| Formula | Symmetry | Case | Functional | Remark | Result |
|---|---|---|---|---|---|
| trigonal Ni₂LaMgP₂ (112̄0) | P3̄m1 | 5.9 Å slab | DFT-LDA | - | E_vac − EF 3.96 eV |
| monoclinic InAl₃Ag₄Se₈ | C2 | - | DFT (PBEsol) | - | effective mass of electrons 0.10 m_e |
| Ta3Nb5N8 | P-6m2 | C substituting for N (site 1 of 4), 12.5% C | LAK | - | electronic DOS in a window of about ±0.4 eV centered on the Fermi energy 0.209 states/eV per atom |
| orthorhombic Mo₄V₃Ta | Pmmm | substitutional Ti impurity at the vanadium site (Ti(V)) (site 1 of 2), 1-in-12 replacement | PET-OMat-S (machine-learned potential) | - | ΔE_sub 0.22 eV |
| rhombohedral AgNaF₆ | R3̄ | substitutional Mg impurity at the Na site (Mg(Na)), 1-in-4 replacement | DFT (PBEsol) | - | net spin magnetisation per cell 1 Bohr magnetons; maximum local spin moment 0.129 Bohr magnetons |
| SrRuCoO6 | P312 | - | r2SCAN meta-GGA | - | maximum local spin moment 1.147 Bohr magnetons |
| tetragonal MnPdCaGe₂ | I4̄m2 | - | r2SCAN meta-GGA | - | unit cell dimension a 4.195 Å; unit cell dimension c 10.64 Å; calculated density 6.147 g/cc; average nearest-neighbor distance 2.658 Å; minimum interatomic distance 2.511 Å |
| monoclinic TaKO₃ | C2/m | - | HSE06 hybrid DFT | - | unit cell dimension a 10.61 Å; lattice parameter b 3.822 Å; unit cell dimension c 7.609 Å |
| hexagonal VNbLi₂Se₄ | P6̄m2 | substitutional Na impurity at the Li site (Na(Li)), 1-in-8 replacement | HSEsol | - | theoretical largest spacing between adjacent energy levels near the Fermi level 0.542 eV; theoretical gap between the highest occupied and lowest unoccupied levels 0.542 eV |
| triclinic Ga₃AlGe₄O₁₄ | P1 | - | SevenNet-l3i5 (machine-learned potential) | - | isotropic aggregate VS 3.336 km s⁻¹; θD from the mean sound velocity 477.9 K |
| monoclinic SnSi₃ | C2/m | substitutional Ga impurity at the Sn site (Ga(Sn)), doped with 12.5% gallium | r2SCAN meta-GGA | - | unit cell dimension a 15.09 Å; lattice parameter b 3.913 Å; unit cell dimension c 6.992 Å; mean distance between the dopant and its 4 nearest neighbours 2.466 Å; relative change in volume per atom -1.766 % |
| orthorhombic SnAu₂Ca₅ | Fmmm | - | r2SCAN meta-GGA | - | electronic DOS in a window of about ±0.4 eV centered on the Fermi energy 0.593 states/eV per atom |
| E-phase NiTiSi | - | neutral Si-on-Ni antisite defect (Si(Ni)), 24-atom simulation cell, with respect to the elemental phases | DFT (PBEsol) | - | ΔEf 1.12 eV |
| orthorhombic Al₂Ga₃P₅ (100) | Imm2 | 7.7 Å slab | DFT-LDA | - | EA 4.27 eV |
| orthorhombic VRb₂Cl₃F (100) | Immm | 4.2 Å slab | r2SCAN+D3(BJ)-ATM | not the ground state | surface energy σ 0.38 J m⁻² |
| tetragonal AlCuI₄ | I4̄ | substitutional Si impurity at the Al site (Si(Al)), 1-in-5 replacement | HSE06 hybrid DFT | - | theoretical largest spacing between adjacent energy levels near the Fermi level 1.618 eV; theoretical gap between the highest occupied and lowest unoccupied levels 0.869 eV; net spin magnetisation per cell 1 Bohr magnetons; maximum local spin moment 0.214 Bohr magnetons |
| tetragonal Sn₂GaIn | P4/mmm | substitutional Cd impurity at the Ga site (Cd(Ga)), 1-in-8 replacement | r2SCAN+D3(BJ)-ATM | doubtful: the k-mesh, or the interpolation on it, may be too coarse | ΔE_sub 0.47 eV |
| orthorhombic Ni₂B | Pnma | neutral O at an interstitial site (Oᵢ), supercell of 24 atoms | r2SCAN+rVV10 | - | electronic DOS in a window of about ±0.4 eV centered on the Fermi energy 0.467 states/eV per atom |
| monoclinic Sr₆SeTe₅ (010) | C2/m | 13.9 Å slab | EV93 | - | theoretical E_gap 1.92 eV |
| cubic Ag₃Pt | Pm3̄m | substitutional Fe impurity at the Pt site (Fe(Pt)), 1-in-8 replacement | r2SCAN+rVV10 | doubtful: the run may have ended in a false, metastable or unconverged electronic or spin state | electronic DOS in a window of about ±0.4 eV centered on the Fermi energy 0.303 states/eV per atom; spin polarisation in the vicinity of the Fermi level -17.81 % |
| tetragonal NbZr₂HfN₄ | P4/mmm | - | AM05 | - | electronic DOS in a window of about ±0.4 eV centered on the Fermi energy 0.332 states/eV per atom |
| trigonal Y₂CaTe₃ | P3̄m1 | neutral Te-on-Ca antisite defect (Te(Ca)), supercell of 24 atoms | MS0 | - | electronic DOS in a window of about ±0.4 eV centered on the Fermi energy 0.357 states/eV per atom |
| Sn5Ge8Si | Cm | Sb substituting for Sn (site 2 of 5), 1 in 15 | HSE06 hybrid DFT | - | theoretical gap between the highest occupied and lowest unoccupied levels 0.000 eV |
| rhombohedral LuYO₃ | R3̄ | - | DFT (PBEsol) | doubtful | hole effective mass (harmonic mean over directions) 2.399 m_e |
| Pd2P | Fm-3m | (110) surface, 10.0 Å film | DFT (PBEsol) | - | electronic DOS in a window of about ±0.2 eV centered on the Fermi energy 0.677 states/eV per atom |
| monoclinic Ga₂AgSc₂ | C2/m | substitutional Ti impurity at the Sc site (Ti(Sc)) (next to 4 Ag and 6 Ga), 1-in-12 replacement | DFT (PBEsol) | - | ΔE_sub 0.86 eV |
| Au2Ga2Sb | P63/mmc | (0001) surface, 19.2 Å film | HSE06 hybrid DFT | - | E_vac − EF 4.11 eV |
| rhombohedral HgCd₃S₂Se₂ (112̄0) | R3m | 6.3 Å slab | r2SCAN meta-GGA | - | IP 5.90 eV |
| Cr₂W₃V₃ | - | slab model of the (010) surface, film thickness ca. 8 Å, Miller indices {110} in the underlying tetragonal lattice, Ta substitution at the outermost V positions | DFT (PBEsol) | - | E_vac − EF 4.90 eV |
| trigonal Mn₂PbCl₆ (101̄1) | P3̄1m | 12.4 Å slab | HSE12s | - | theoretical E_gap 4.36 eV |
| monoclinic Pt₆Y₂Si | C2/m | - | r2SCAN meta-GGA | - | electronic DOS in a window of about ±0.2 eV centered on the Fermi energy 0.365 states/eV per atom |
| trigonal Zr₂Hf₃Se₆Te₄ | P3m1 | substitutional vanadium impurity at the Zr site (site 1 of 2), 1-in-6 replacement | DFT (PBEsol) | doubtful: it includes the strain energy of another functional's geometry | ΔE_sub 2.13 eV |